Calculated properties

r2SCAN+rVV10 predicts that SiMe3Cl adsorbed on bare 4H-SiC(11-20) (coverage 0.93 per nm², reacted: split into SiC2H6Cl (on C and Si) and CH3 (on Si), 1 Si-C bond opened) (remark: this method missed its lab check; other products may be lower) has a reactive adsorption energy from the gas (negative if exothermic) of -3.15 eV.

r²SCAN gives an O atom (bonded to 3 Ga; 2.79 Å from the defect) at interstitial H (charge -1; as a hydroxyl; nearest metals Ga at 2.4 Å, Ga at 2.6 Å, Ga at 2.8 Å, Ga at 2.8 Å and Ga at 2.9 Å) in amorphous Ga2O3 (remark: not checked against measurements; a learned potential made the glass; metals trap two of the electrons; without the cell's charged background, about 0.2 eV higher per unit of positive charge; with the core hole its sign may differ) an initial-state O 1s binding-energy shift (relative to its element's mean in the defect-free film) of -0.01 eV and an initial-state O 1s binding-energy shift (relative to the same atom without the defect) of 0.02 eV.